DFT results

We ran SG4 on Ba$_{2}$InGaO$_{5}$ [Cm, No. 8] (-0.5% (001) biaxial strain) and found that its average electron effective mass is 0.32 m₀.

We ran PET-OMat-S (machine-learned potential) on La$_{2}$Mn$_{2}$CGe$_{2}$ [C2/m, No. 12] and found that its lowest zone-centre optic mode frequency (negative when imaginary) is 88.15 cm⁻¹.

We ran PET-OMAD-S (machine-learned potential) on ordered Ga$_{0.625}$Al$_{0.375}$P [Amm2, No. 38] and found that its lowest zone-centre optic mode frequency (negative when imaginary) is 78.12 cm⁻¹.

We ran evGW@r2SCAN on Al$_{6}$P$_{4}$SbAs [C222, No. 21] and found that its computed smallest direct gap is 2.062 eV.